Formula & Symmetry & Method & Electron Fröhlich coupling constant & E$_b$ (electron polaron) [meV] & e⁻ polaron eff. mass [m_e] & Hole Fröhlich coupling constant & Binding energy of the hole polaron [meV] & Hole effective mass including the polaron correction [m_e] \\
\hline
Y4N2Te2Se & C2/m & r2SCAN meta-GGA & 1.68 & 45 & 0.77 & 1.38 & 37 & 0.48 \\